1. MnRu₃ in Imm2, #44: r2SCAN+SOC mL(Mn) with the spin axis along [1 0 −0.29] 0.033 μ_B, orbital moment μL of Mn for b-axis magnetisation 0.026 μ_B